Task: estimate the HSE06//r²SCAN+rVV10 result for silicon (100)-(2×1) with a single hydrogen on each dimer atom, after 5.1 H per nm² are replaced by iodine (1.18 nm² cell) (remark: r2SCAN+rVV10 missed its lab check on level shifts).
Answer: vacuum level shift relative to the unmodified surface, referenced to the electrostatic potential deep in the slab 0.58 eV

Q: What does rev-vdW-DF2//r²SCAN+rVV10 give for initially bare anatase TiO2(101), after adsorbing 5.2 HCl per nm² (1.16 nm² cell)?
A: The vacuum level shift relative to the unmodified surface, referenced to the electrostatic potential deep in the slab is 0.68 eV.

Task: estimate the rev-vdW-DF2//r²SCAN+rVV10 result for restructured pre-fluorinated m-ZrO2(-111) carrying F, after O-to-F exchange of 0.8 O nm⁻² at 2 F per O removed (1.33 nm² cell) (remark: a rebuilt layer, which a real surface needn't reach).
Answer: vacuum level shift relative to the unmodified surface, referenced to the electrostatic potential deep in the slab 0.08 eV

Task: estimate the rev-vdW-DF2//r²SCAN+rVV10 result for Si0.5Ge0.5(100)-(2×1) precovered with 1 ML H (one per dimer atom), after adsorptive uptake of 13.1 O/nm² (1.23 nm² cell) (remark: a rebuilt layer, which a real surface needn't reach; one random arrangement of the alloy; r2SCAN+rVV10 missed its lab check on level shifts).
Answer: vacuum level shift relative to the unmodified surface, referenced to the electrostatic potential deep in the slab 0.23 eV

Task: estimate the HSE06//r²SCAN+rVV10 result for 4H-SiC(0001), with one H on each top Si atom, after adsorbing 4.1 HF per nm² (0.98 nm² cell) (remark: a rebuilt layer, which a real surface needn't reach; on the hexagonally stacked one of this polytype's two terraces; r2SCAN+rVV10 missed its lab check on level shifts).
Answer: vacuum level shift relative to the unmodified surface, referenced to the electrostatic potential deep in the slab 0.45 eV

Task: estimate the rev-vdW-DF2//r²SCAN+rVV10 result for F/GaN(10-10) with 12.2 F atoms nm⁻² adsorbed on the originally clean surface (0.99 nm² cell) (remark: a rebuilt layer, which a real surface needn't reach).
Answer: vacuum level shift relative to the unmodified surface, referenced to the electrostatic potential deep in the slab 1.71 eV

Q: What does r²SCAN+rVV10 give for an initially bare amorphous InGaZnO4 slab with 3.4 O/nm² removed and 2 Cl added in place of each (1.16 nm² cell) (remark: a rebuilt layer, which a real surface needn't reach; one patch of a glass that a learned potential made)?
A: The vacuum level shift relative to the unmodified surface, referenced to the electrostatic potential deep in the slab is 0.45 eV.

Q: What does HSE06//r²SCAN+rVV10 give for hydroxylated monoclinic HfO2(001), with 7.6 bridging OH per nm², after adsorbing 5.7 HCl per nm² (1.05 nm² cell) (remark: a rebuilt layer, which a real surface needn't reach)?
A: The vacuum level shift relative to the unmodified surface, referenced to the electrostatic potential deep in the slab is 1.84 eV.